Simulation summary

1. intermetallic ThMg4Al2 in No. 136: r²SCAN density 4.00 g/cm³, cohesive energy 2.96 eV/atom, states at Fermi level 0.367 per eV per atom